First-principles data

* H2 on the (111) surface of iridium precovered with 5.8 oxygen atoms per nm², lateral cell area: 1.03 nm²: RPBE//rev-vdW-DF2 (remark: the same calculation in rev-vdW-DF2 missed its lab check on clean surfaces; a stray imaginary mode, so a lower structure may lie near; an adsorbed state may be short-lived; only a state on top of the layer, and a chemisorbed one may have been missed) E_ads (negative if bound) 0.15 eV
* SiH2SiH2 on Si-terminated C54-TiSi2(111): rev-vdW-DF2 (remark: this method missed its lab check) formation energy with SiH4(g) and H2(g) as reference states -0.56 eV
* the Wulff shape of polar orthorhombic (Pca21) ZrO2, polar axis c, bare, built from the faces (001), (010), (011), (100), (101), (110), (111): r2SCAN+rVV10 (remark: not checked against measurements) area share of the (111) faces 85 %, area share of the (100) faces 7 %, area share of the (010) faces 4 %, area share of the (001) faces 2 %, area share of the (110) faces 0.0 %, area share of the (011) faces 2 %
* reaction Al(EtCp)* → Al* + (EtCp)* on Al/Co-terminated CoAl(110): rev-vdW-DF2 (remark: DFT didn't follow the whole path) Al-C separation at the saddle point for the dissociating bond 2.63 Å, imaginary frequency of the transition state (magnitude, rigid slab) 37 cm^-1, total net Bader charge of the adsorbed species in the TS geometry 0.38 e, ΔE_ZPE‡ for the forward reaction -0.12 eV
* (001)-oriented polar orthorhombic Hf0.5Zr0.5O2 (space group Pca2_1) between short-circuited (110)-oriented molybdenum electrodes, 8 cation planes thick, ordered alloy, bcc Mo strained to fit the film, abrupt single-domain model, polarization counted from cubic fluorite, with 1 O added for each outermost cation at its top interface, at the bottom electrode: LDA on r2SCAN+rVV10 geometries (remark: the same calculation in r2SCAN+rVV10 missed its lab check; includes any change in the interface's bonding) electron barrier change ΔΦn upon polarization switching (away from the electrode minus toward it) 0.17 eV
* interstitial hydrogen in amorphous indium zinc oxide (In:Zn = 1:3), realization no. 2 of the 153-atom cell: DD-PBE0 + transition-state theory with r2SCAN prefactors (remark: a learned potential made the glass; the activation energy is too high, to judge by measurements) Ea from an Arrhenius fit of the defect diffusivity over 100–400 °C, charge state +1 1.53 eV, log10 of the diffusion pre-exponential factor D0 in cm²/s, charge state +1, 100 to 400 °C -0.3
* bare Cu2O (111) substrate, Cl atom (in Cl3Hf; bonded to Hf, and to Cu of the surface; one of 2 alike) of the adsorbed product of the step HfCl4 → HfCl3* + Cl*, surface coverage 0.81 nm⁻²: r2SCAN on r2SCAN+rVV10 geometries (remark: another termination may be more stable; the surface is metastable, as it has a lower form; the product may have lower forms) ground-state Bader charge of Cl -0.59 e, highest minus lowest initial-state Cl 2p3/2 core-level shift (CLS) among like atoms 0.15 eV
* Ca and Hf co-doped wurtzite Al0.67Sc0.33N (2.08% and 2.08% of cation sites, respectively), zero pressure, one Al30Sc16HfCaN48 SQS: r2SCAN+rVV10 mass density ρ 3.575 g/cm3, effective polar-mode frequency perpendicular to the c-axis 603 cm^-1, effective polar phonon frequency along the c axis 481 cm^-1
* isolated aluminum adatom on an unsupported 2H-WS2 monolayer: rev-vdW-DF2 (remark: depends on the cell's size; not checked against measurements) formation energy of the neutral defect relative to bulk fcc Al 2.13 eV
* tetragonal Sn4Ir (I4_1/acd, #142), cell and coordinates from the r²SCAN meta-GGA: r2SCAN+SOC ρ₀λ product along a (constant mean free path approximation) 22.7 ×10⁻¹⁶ Ω m², resistivity–mean free path product for transport along c, constant-λ approximation 32.1 ×10⁻¹⁶ Ω m², constant-mean-free-path ρλ (harmonic mean over the three principal axes) 25.1 ×10⁻¹⁶ Ω m²
* cubic Pt3O4 (Pm-3n, #223), cell and coordinates from the r²SCAN meta-GGA: r2SCAN+SOC + Boltzmann transport with a constant mean free path (remark: the same calculation in r2SCAN missed its lab check) nH(295 K) from the magnitude of the mean Hall coefficient 6.16 ×10²² cm⁻³, Hall mobility at 295 K divided by the mean free path in nm 0.566 cm²/(V s)
* H-covered Ge(110), neutral C atom on Ge's site, 1.36 nm² cell: r2SCAN+rVV10 (remark: this method missed its lab check) E(top layer) − E(layer 6) -1.57 eV, ΔE_seg(L6→L2), negative for favourable segregation -0.42 eV, energy change on moving the atom from the sixth layer to the third layer -0.09 eV, E(layer 4) − E(layer 6) -0.04 eV
* interstitial proton bonded to oxygen at a (11-20)-oriented 180° domain wall of wurtzite ZnO, armchair IDB, q = +1, 1 defect per 116 Å² of wall, rigid planar wall motion: LDA on r2SCAN+rVV10 geometries (remark: not checked against measurements) domain-wall propagation barrier in the absence of the defect, at equal wall area 1.039 eV
* SnS-type GeS monolayer, structure relaxed starting from a polar configuration: PBEsol with spin-orbit coupling (remark: not checked against measurements) valence band maximum relative to the vacuum above (at 0.75 of the way from Γ to X) -4.604 eV, conduction band edge at a fraction 0.80 of the path from Γ to Y with respect to the vacuum level above the slab -3.391 eV
* substitutional tungsten (W_In) with additional hydrogen near the a-Al2O3/a-In3GaZn2O8 heterointerface, within non-crystalline In3GaZn2O8, 2.5 Å from interface no. 1: HSE06 (remark: one site in one model; a metastable level; the glass itself may hold the carrier; includes a wider rearrangement of the stack; this method missed its lab check) (+3/+2) charge transition level above the VBM of amorphous In3GaZn2O8 1.91 eV
* rutile GeO2, N_O, charge 0, spin 1/2, about C2v symmetry, nucleus: N with 3 Ge at 1.91 to 1.93 Å, part of the defect and with the most spin: HSE06 smallest-magnitude principal value of the ¹⁴N hyperfine tensor -7.84 MHz, intermediate-magnitude principal value of the ¹⁴N hyperfine tensor -8.35 MHz, largest-magnitude principal value of the ¹⁴N hyperfine tensor 119 MHz, core polarisation term of the ¹⁴N isotropic HFCC -43.3 MHz
* bare Cu(111) vs. the (0001) face of β-Si3N4 with 6.0 OH and 6.0 NH per nm², initial uptake of Hf(NO3)4 with no inhibitor, p_precursor = 10 Pa: transition-state theory on r2SCAN+rVV10 (no better than guessing on published processes) (remark: this method missed its lab check on sticking probabilities; first steps on ideal surfaces, not a film's selectivity; the slab has a lower form; this approach missed its lab check on selectivity; uptake on Cu(111) may be too high; uptake on hydroxylated Si3N4 may be too high) log10 of the uptake rate on Cu(111) over that on hydroxylated Si3N4 at 150 °C 0.0, log10 of the uptake rate on Cu(111) over that on hydroxylated Si3N4 at 250 °C 1.0, log10 of the uptake rate on Cu(111) over that on hydroxylated Si3N4 at 350 °C 1.2
* gaseous Mo(CO)(CNMe), name: carbonyl(methyl isocyanide)molybdenum: binary-encounter-Bethe (BEB) theory on Hartree-Fock orbitals with an ωB97M-V threshold (remark: not checked against measurements; Hartree-Fock's electronic state may differ from DFT's; a ground state's spin is unsure) total electron-impact ionization cross section at 8 eV 0.450 Å², total electron-impact ionization cross section at 10 eV 1.31 Å², total electron-impact ionization cross section at 12 eV 2.33 Å², total electron-impact ionization cross section at 15 eV 3.93 Å², total electron-impact ionization cross section at 20 eV 6.95 Å², total electron-impact ionization cross section at 30 eV 11.3 Å²
* amorphous ternary oxide containing gallium and zinc in a mole ratio of 1 to 2, Zn atom (bonded to 4 O; 3.97 Å from the defect) at interstitial H (charge -1; as H on metal; nearest metals Zn at 1.7 Å, Zn at 1.7 Å, Zn at 2.8 Å, Ga at 2.8 Å and Zn at 3.1 Å): HSE06 on r2SCAN geometries (remark: such values missed their lab check; a learned potential made the glass; usually not the lowest form at this charge) zinc-67 quadrupolar coupling C_Q -23.4 MHz
* solid Bi(Me)3, molecular crystal, space group P-1, Z = 2 in the primitive cell: PBE0-D4//rev-vdW-DF2 (remark: the same calculation in rev-vdW-DF2 missed its lab check on differences between like compounds; melting and decomposition are ignored; this method overstates metal-organics' vapor pressures, on average over tenfold) decadic logarithm of the saturation pressure p_sat in Pa at -125 °C -3.5, decadic logarithm of the saturation pressure p_sat in Pa at -75 °C 0.9, decadic logarithm of the saturation pressure p_sat in Pa at -25 °C 3.5, decadic logarithm of the saturation pressure p_sat in Pa at 25 °C 5.2, T_sub(P_vap = 1 Torr) 219 K
* single Ru adatom on the Ru_0.75Ti_0.25 surface alloy on Ru(0001) (alloyed in the top layer only): r2SCAN+rVV10 (remark: the added element's arrangement is assumed) minimum adatom–Ti distance at the TS of the lowest-barrier hop 2.30 Å, transition-state height above the clean surface's topmost atom, for the lowest-barrier hop 1.73 Å, net atomic charge from Bader analysis at the saddle of the easiest hop -0.32 e, unsigned Hirshfeld spin moment of the adatom in the transition state for the easiest hop 1.01 μ_B
* XeF2 adsorbed on amorphous InGaZnO4 with 6.9 OH per nm², coverage 0.86 per nm², reacted: split into Xe (unbound), F (on Ga and Zn) and F (on Ga), 2 Xe-F bonds opened: r2SCAN+rVV10 (remark: not checked against measurements; one small patch, and a learned potential made the glass; the surface is metastable, as it has a lower form; other products may be lower) adsorption energy with surface reaction, referenced to the gas-phase molecule (exothermic negative) -1.99 eV
* Hf in place of Al at the 180° domain wall on (10-10) in wurtzite AlN, the zigzag inversion boundary IDB*, charge +1, one defect per 185 Å² of wall, wall moving held flat: LDA on r2SCAN+rVV10 geometries (remark: not checked against measurements) domain-wall propagation barrier in the absence of the defect, at equal wall area 5.791 eV
* a free-standing (100) film of 6 cation layers cut from polar orthorhombic (Pca21) Hf0.5Zr0.5O2, polar axis c, Hf and Zr in alternate planes, with 1 HF taken up on each face per 26 Å² cell: HSE06 on r2SCAN+rVV10 geometries (remark: not checked against measurements; sensitive to the arrangement of H; the k-mesh can miss a band edge) ionisation energy of the positively polarised face 8.57 eV, VBM depth below the vacuum level of the negative polar face 8.80 eV, electron affinity E_vac − EC on the side with positive bound polarization charge 2.98 eV, electron affinity (EA) on the face with negative polarisation charge 3.20 eV, theoretical band-gap energy (counting any surface states) 5.59 eV